DFT results

According to r2SCAN, KZnB3O6 (P-1) (at 300 K) has a lattice thermal conductivity (a) of 2.8 W/(m K), a lattice thermal conductivity (b) of 3.1 W/(m K) and a lattice thermal conductivity (c) of 3.2 W/(m K). According to r2SCAN, Co3Ir2Pt2 (C2/m) has a field gradient Vzz (Ir) of 2.85 ×10²¹ V/m², a field gradient's asymmetry (Ir) of 0.91, a quadrupole coupling size (Ir) of 56.1 MHz, a highest NQR line (Ir) of 31.7 MHz, a field gradient Vzz (Pt) of 6.28 ×10²¹ V/m² and a field gradient's asymmetry (Pt) of 0.39. According to r2SCAN, the 197Au nuclear gamma resonance (NGR) spectrum of AuSb2P (Pmm2) has a quadrupole splitting (Au) of 1.02 mm/s, a field gradient Vzz (Au) of 9.57 ×10²¹ V/m² and a field gradient's asymmetry (Au) of 0.05. According to r2SCAN, Sr3CaAu2 (C2/m) has a plasma frequency of 2.33 eV, a rms Fermi velocity of 3.33 ×10⁵ m/s, a resistivity times mean free path of 32.8 ×10⁻¹⁶ Ω m², a lowest plasma frequency of 2.02 eV, a highest plasma frequency of 2.48 eV and a resistivity times mean free path along best axis of 29.0 ×10⁻¹⁶ Ω m². At the r2SCAN level, the 193Ir Mössbauer spectrum of La3Rh7Ir2 (R-3m) shows a quadrupole splitting (Ir) of -1.16 mm/s, a field gradient Vzz (Ir) of -7.51 ×10²¹ V/m² and a field gradient's asymmetry (Ir) of 0.00. According to r2SCAN, La4CoRh (C2/m) has a field gradient Vzz (Co) of -1.02 ×10²¹ V/m², a field gradient's asymmetry (Co) of 0.94, a quadrupole coupling size (Co) of 10.3 MHz, a highest NQR line (Co) of 2.00 MHz and a field gradient's asymmetry (Rh) of 0.03. According to r²SCAN with spin–orbit coupling, Sc2FeRu4RhB2 (P4/mbm) has an orbital moments (spins along a, Fe) of 0.056 μB. According to r2SCAN, Ba2SrPt2 (P4/mbm) has a field gradient Vzz (Pt) of 2.30 ×10²¹ V/m² and a field gradient's asymmetry (Pt) of 0.96. At the r2SCAN level, La6Mg2CoRu (Fm-3m) shows a field gradient Vzz (Ru) of 0.00 ×10²¹ V/m². According to r2SCAN, Pt3ZnB (C2/m) has a field gradient's asymmetry (B) of 0.23. At the HSE06 level, MgVO3 (P-1) shows a sizes of the largest moments within atomic spheres (V) of 0.75 μB. At the r²SCAN with spin–orbit coupling level, Ni2Pt2Cu (Immm) shows an orbital moments (spins along c, Ni) of 0.043 μB, an orbital moments (spins along c, Pt) of 0.053 μB and an orbital moments (spins along b, Pt) of 0.052 μB. At the r2SCAN level, La3(BO3)S3 (P-1) shows an electron polaron mass of 1.5 m_e and a hole polaron mass of 2.1 m_e. According to r²SCAN with spin–orbit coupling, electrons in Ba2Ti7O16 (R-3) (remark: The electrons are so heavy that they may hop rather than move in bands, which the calculation assumes) has a highest power factor over relaxation time (900 K) of 26 ×10¹⁰ W/(m K² s). At the HSE06 level, Y5Ir2O12 (C2/m) shows a calculated band gap of 0.96 eV. According to r2SCAN, Mn2Os(CN)6 (P-31m) (T/K = 300) has a lattice thermal conductivity of 3.5 W/(m K), an isotopically pure lattice thermal conductivity of 3.5 W/(m K), a lattice thermal conductivity in 100 nm grains of 2.4 W/(m K), a lattice thermal diffusivity of 1.7 mm²/s and a heat capacity weighted anharmonic linewidth percent of frequency of 3.4.